First-principles data

Task: estimate the r2SCAN result for Cd4Ni3Co2Se9 (C2, No. 5).
Answer: formation energy from the elements -0.4 eV/atom